Simulation summary

Task: estimate the r2SCAN meta-GGA result for La3BaGeN2 (Cmcm).
Answer: ρ 6.12 g/cc, energy above the lowest-energy combination of other phases 111 meV per atom, cohesive energy E_c 4.97 eV/atom and DOS at the Fermi level 0.33 per eV per atom

Q: What does r²SCANh give for Y4AuTa11O36 (P-1)?
A: The E_f is -3.08 eV/atom.

Task: estimate the r2SCAN meta-GGA result for SnSiS4 (I-4).
Answer: ρ 2.98 g/cc, energy above the lowest-energy combination of other phases 33 meV per atom and cohesive energy E_c 3.88 eV/atom

Task: estimate the r2SCAN meta-GGA result for Zr5Y2O13 (P-1).
Answer: compression modulus 206 GPa